Computed values

NbWS4, nanosheet, +2.4% biaxial strain in its plane by RPBE -> work function 5.87 eV
TaMoSeTe3, nanosheet, +0.5% uniaxial strain in its plane, at right angles to a shortest lattice vector by rev-vdW-DF2 (remark: doubtful) -> work function 4.96 eV
HfZrTiSe6, nanosheet, -2.4% biaxial strain in its plane by PBE -> work function 5.26 eV
TaNbS2Se2, nanosheet by r2SCAN -> work function 5.04 eV
ZrMo2S6, nanosheet, on the lattice of ZrSn2S6 by PBEsol -> work function 6.00 eV
MgGeSe3, nanosheet, on the lattice of CdGeSe3 by r2SCAN (remark: doubtful) -> work function 6.89 eV
HfTaTe4, sheet, +1% biaxial strain in its plane by PBE -> work function 4.48 eV
MoReSe4, nanosheet, on the lattice of MoReS4 by r2SCAN -> work function 4.36 eV
Zr2SSe2Te, nanosheet by optB86b-vdW (remark: doubtful) -> work function 5.28 eV
WReO6, nanosheet, +2.4% biaxial strain in its plane by PBE (remark: doubtful) -> work function 5.76 eV
SnReS4, nanosheet by PBE -> work function 5.45 eV
HfZrBi2ICl, nanosheet by HSE03 (remark: doubtful: this k-mesh is coarse for a metal) -> work function 4.32 eV